First-principles data

According to rev-vdW-DF2, solid Zn2(C9H18NS2)4 (C9H18NS2 has SMILES CCCCN(CCCC)C(=S)[S-]) (molecular crystal, space group P21/c, 4 formula units per primitive cell, an ordered model of a disordered crystal) has a mean Zn-S bond length of 2.375 Å, a shortest intermolecular S-H contact of 2.60 Å, a shortest intermolecular H-H contact of 2.13 Å, a shortest intermolecular C-H contact of 2.74 Å and a shortest intermolecular Zn-C contact of 4.13 Å.